Crystal	Symmetry	Case	Theory	Surface energy [J/m2]
η-AuSn4 (010) surface	Ccce, #68	slab thickness = 11.8 Å	PET-OMat-S (machine-learned potential)	0.28